Computed values

Task: estimate the PET-MAD-S 1.6 (machine-learned potential) result for Ba<sub>2</sub>Rh<sub>2</sub>Zn [Immm, #71].
Answer: bulk modulus 55 GPa

Task: estimate the r²SCAN+rVV10 result for AlBi2Se4 [No. 166] (in the InBi2Se4 lattice).
Answer: bulk modulus 19 GPa

Task: estimate the hybrid DFT (HSE06) result for Zr<sub>4</sub>MoGa [P4/mcc, #124].
Answer: bulk modulus 121 GPa

Q: What does DFT (r2SCAN) give for LaVS<sub>4</sub> [I4<sub>1</sub>/a, #88]?
A: The bulk modulus is 65 GPa.

Task: estimate the r²SCAN+D3(BJ) result for NiS<sub>2</sub> [P-3m1, #164].
Answer: bulk modulus 63 GPa
Experiment gives NiS2 (vaesite, Pa-3) a bulk modulus of 109 GPa (linear P-V fit to 4 GPa, static compression).

Task: estimate the PET-OMat-S (machine-learned potential) result for Y<sub>2</sub>PdAu<sub>3</sub>Ga<sub>4</sub> [P-4m2, #115] (on the lattice of Y2PdCu3Ga4).
Answer: bulk modulus 166 GPa

Task: estimate the PET-OMat-S (machine-learned potential) result for RuCuAl [Imma, #74].
Answer: bulk modulus 168 GPa

Q: What does MACE-MPA-0 (machine-learned potential) give for AlCo<sub>2</sub>Cu<sub>4</sub> [P1, #1]?
A: The bulk modulus is 143 GPa.